Simulation summary

an O vacancy in a stack of amorphous HfO2 between TaN(001) electrodes, 1.9 Å from the electrode's outer plane at interface 2, at a site bonded to 2 Hf + 1 Ta, 8.0×10¹³ per cm²
functional: DFT (PBEsol)
remark: one site in one model; the defect moves or rebonds away from this site
Bader charge transfer from defect to electrode, in electrons gained by the electrode: 0.97

polar orthorhombic (Pca21) Hf0.5Zr0.5O2 with Ca on 6.25% of the cation sites and compensating vacancies on 3.12% of the O sites, (111) film, equibiaxial strain 0%, one SQS realization, cell contents Hf15Zr15Ca2O62
functional: r²SCAN+rVV10
average dynamical charge of Ca, Born (transverse): 2.54 e
average dynamical charge of Hf, Born (transverse): 5.18 e
average dynamical charge of Zr, Born (transverse): 5.27 e
average dynamical charge of O, Born (transverse): -2.61 e

AlN(10-10) with 1 ML NH2 atop surface Al and 1 ML H atop surface N (one per site), band of the rock of NH2 bonded to Al (2 modes per cell) at the reacting site before the step N-H* + SiMe3(NMe2) → N-SiMe3* + HNMe2, 0.9 nm² surface cell
functional: r²SCAN+rVV10
remark: less sure, as it couples to atoms that were held
intensity-weighted mean harmonic frequency: 730 1/cm
harmonic vibrational frequency upon H-to-D isotopic substitution: 566 1/cm

Si(001)-(2×1):H surface with SB steps of the nonrebonded type, bare only at the reaction site, reaction PH3(g) → PH2* + H* (dissociative adsorption) at two neighbouring atoms of a step's edge (bare Si and bare Si), 4.73 nm² supercell
functional: RPBE//r²SCAN+rVV10
remark: not checked against measurements
reactant adsorption energy (negative if bound): -0.36 eV
reaction energy from separated reactants to product: -1.85 eV